{"compound": "Li₈GeO₆", "space_group": "R3̄, no. 148", "method": "GLLB-SC", "m_e* [mₑ]": 0.72}
{"compound": "TiZr₂HfO₈", "space_group": "Pm, no. 6", "system": "biaxially strained by -3% in the (001) plane", "method": "GGA-PBEsol", "m_e* [mₑ]": 2.42}
{"compound": "HfSi7C8", "space_group": "P3m1", "method": "GFN1-xTB (tight binding)", "remark": "doubtful", "m_e* [mₑ]": 5.21}
{"compound": "Hf3Zr3N4O6", "space_group": "Cm", "system": "+2% uniaxial strain along [010]", "method": "GGA-PBE", "remark": "doubtful", "m_e* [mₑ]": 0.98}
{"compound": "ZrBaO₂Cl₂", "space_group": "P4mm, no. 99", "system": "at p = 4 GPa", "method": "GGA-PBE", "m_e* [mₑ]": 0.71}
{"compound": "spinel Y₂CdSe₄", "system": "shear strain of +2.25% between the [110] and [001] directions", "method": "GLLB-SC", "m_e* [mₑ]": 0.20}
{"compound": "Zr₃Sn₃N₈", "space_group": "Imm2, no. 44", "method": "GGA-PBEsol", "m_e* [mₑ]": 0.23}
{"compound": "ScBN₂", "space_group": "P3m1, no. 156", "method": "rev-vdW-DF2", "m_e* [mₑ]": 1.00}
{"compound": "V₃Al₃N₈", "space_group": "Pm, no. 6", "method": "rev-vdW-DF2", "remark": "doubtful", "m_e* [mₑ]": 2.41}
{"compound": "NbTaLi₂O₆", "space_group": "R3, no. 146", "method": "GGA-PBEsol", "remark": "doubtful", "m_e* [mₑ]": 3.42}
{"compound": "titanium orthosilicate", "space_group": "Cmmm, no. 65", "method": "DFT-LDA", "m_e* [mₑ]": 0.82}
{"compound": "Sn₂HfGeO₈", "space_group": "Pm, no. 6", "method": "GGA-PBEsol", "m_e* [mₑ]": 0.32}
{"compound": "AlInSc₃N₅", "space_group": "R3m, no. 160", "system": "(0001)-plane biaxial strain: +3%, cell clamped out of plane", "method": "r²SCAN", "m_e* [mₑ]": 0.46}
{"compound": "yttrium fluoride", "space_group": "Fm3̄m, no. 225", "system": "keeping the BiF₃ lattice", "method": "GGA-PBEsol", "m_e* [mₑ]": 0.95}
{"compound": "Zr₂Hf₃O₁₀", "space_group": "R3̄m, no. 166", "system": "(101̄0)-plane biaxial strain: +4.5%, cell clamped out of plane", "method": "GGA-PBEsol", "m_e* [mₑ]": 1.01}
{"compound": "Ga6PAs5", "space_group": "P3m1", "system": "on the lattice of Al6PAs5", "method": "r²SCAN", "m_e* [mₑ]": 0.07}
{"compound": "H₂ZnSO₅", "space_group": "P1̄, no. 2", "system": "biaxially strained by -2.4% in the (100) plane", "method": "PBEsol+D3(BJ)", "remark": "doubtful: the differences between the cells may be largely numerical noise or rounding", "m_e* [mₑ]": 0.47}
{"compound": "Sn₃GeSi₂N₈", "space_group": "Pm, no. 6", "system": "biaxially strained by -0.75% in the (100) plane", "method": "GGA-PBEsol", "m_e* [mₑ]": 0.25}
{"compound": "zinc-blende GaP", "space_group": "F-43m", "method": "GGA-PBE", "remark": "doubtful", "m_e* [mₑ]": 0.10, "measured": "electron mass = 0.34 m_e (minimum on [100] axis, liquid-helium temperature)"}
{"compound": "BiSn₂PCl₂", "system": "two-dimensional (2D) nanosheet", "method": "r2SCAN+SOC", "m_e* [mₑ]": 0.14}
{"compound": "Mn2SeSO8", "space_group": "Amm2", "system": "-1% biaxial strain in the (001) plane", "method": "GGA-PBE", "remark": "doubtful", "m_e* [mₑ]": 1.33}
{"compound": "PtSe2", "system": "sheet, +0.5% uniaxial strain in its plane, at right angles to a shortest lattice vector", "method": "GGA-PBEsol", "remark": "doubtful", "m_e* [mₑ]": 0.28}
{"compound": "BiSb3Se4Te2", "space_group": "Pm", "system": "+3% biaxial strain in the (001) plane, other dimensions held", "method": "PBE+D3", "m_e* [mₑ]": 0.14}
{"compound": "ScNaRbCsF₆", "space_group": "P4/nmm, no. 129", "method": "GGA-PBEsol", "remark": "doubtful", "m_e* [mₑ]": 7.12}